VNi6In in P4/mmm, neutral N interstitial, 32-atom cell / r2SCAN / density of states within about 0.4 eV of the Fermi level: 0.688 states/eV per atom
TaMoN in P4/nmm, point defect Au_Mo, 1 out of 8 / r2SCAN / lattice constant a: 3.049 Å / lattice constant c: 8.039 Å / mean distance from the doped site to its nearest neighbour: 2.535 Å / change in volume per atom: 0.996 %
Mg2HfO4 in C2/m, (010) surface, 8.2-Å-thick slab / r2SCAN / electron affinity: 2.3 eV
HfRh6Ge3P in P-6m2 / r2SCAN-L / density of states within about 0.4 eV of the Fermi level: 0.473 states/eV per atom